First-principles data

surface reaction H2(a) → 2 H(a) on rhodium (211) precovered with 2.2 MeCp per square nanometre, 1.78 nm² cell by r²SCAN+rVV10//rev-vdW-DF2 (remark: not checked against measurements; an adsorbed state may be short-lived; it may split as it lands; the slab's lower magnetic state isn't used) -> reaction energy (each species adsorbed separately) -0.67 eV
non-crystalline Ga-Zn oxide of metal composition Ga:Zn = 1:5, Zn atom (bonded to 4 O; 3.29 Å from the defect) at an O vacancy holding one H (charge -1; as H on metal; the missing O was bonded to 1 Ga and 2 Zn; nearest metals Ga at 1.5 Å, Zn at 1.5 Å, Zn at 1.9 Å, Zn at 3.1 Å and Zn at 3.2 Å) by HSE06 on r²SCAN geometries (remark: such values missed their lab check; a learned potential made the glass; it may ionize in a larger cell; metals trap two of the electrons, and in HSE06 such forms are almost never as stable as charge +1) -> quadrupole coupling C_Q of ⁶⁷Zn -23.6 MHz